* Ca3Zn4Ga2 (space group C2/m): DFT (r2SCAN) interband ε2 (0.5 eV) 77, interband ε2 (0.75 eV) 49, interband ε2 (1 eV) 38, interband ε2 (1.25 eV) 29, interband ε2 (1.5 eV) 25, interband ε2 (2 eV) 17